Computed values

Q: What does r2SCAN give for molybdenum digermanide (MoGe2) [P6_222]?
A: The net magnetic moment is 0.0 μB per atom.

Task: estimate the r²SCAN+U result for Na2TiMoO6 [R3].
Answer: shear modulus 28 GPa and Young's modulus 78 GPa

Task: estimate the r2SCAN result for D019 WCo3 [P63/mmc].
Answer: formation energy 0.1 eV per atom

Task: estimate the r²SCAN+U result for Ni2FeF6 [Pbcn].
Answer: largest atomic moment 3.48 μB, magnetisation 0.00 T and lead of parallel spins over the best other order -17 meV per magnetic atom

Q: What does HSE06 give for CdZnSb4 [P2_1/c]?
A: The theoretical least direct gap is 0.94 eV.

Task: estimate the r²SCAN+U result for Ba2NdFeO6 [Fm-3m].
Answer: formation energy -2.6 eV per atom

Q: What does r2SCAN give for BaSr3In8Ge15 [R3] (temperature: 300)?
A: The lattice thermal conductivity in its best direction at 300 K by the Boltzmann equation in r2SCAN is 0.30 W/(m K), the mean lattice thermal conductivity with one isotope of each element at 300 K by the Boltzmann equation in r2SCAN is 0.27 W/(m K), the share of the heat-carrying phonons' scattering that is by four-phonon collisions at 300 K by the Boltzmann equation in r2SCAN is 14.7 %, the free path beyond which half of the heat is carried at 300 K by the Boltzmann equation in r2SCAN is 1.7 nm, the lattice thermal conductivity along a at 300 K by the Boltzmann equation in r2SCAN is 0.26 W/(m K) and the lattice thermal conductivity along b at 300 K by the Boltzmann equation in r2SCAN is 0.26 W/(m K).

Task: estimate the r2SCAN result for CrGeO4 [Cmmm].
Answer: density 5.53 g/cm³, cohesive energy 5.09 eV/atom and states at Fermi level 0.096 per eV per atom